Simulation summary

Within MACE-MPA-0 (machine-learned potential), hexagonal Ti₃Ru₂Sn₃ (space group P-62m, hexagonal) is found to have a lowest q = 0 optical phonon frequency ν_opt (minus sign if imaginary) of 75.16 cm⁻¹.
Within GGA-PBEsol, rhombohedral Cd₃ZnS₃Te (space group R3m, rhombohedral) is found to have a lowest q = 0 optical phonon frequency ν_opt (minus sign if imaginary) of 43.63 cm⁻¹.